Computed values

HSE12 predicts that an arsenic dopant on an aluminum site in gamma-titanium aluminide in P4/mmm, no. 123 (x_As = 4.17%) has a density of states within about 0.4 eV of the Fermi level of 0.482 states/eV per atom.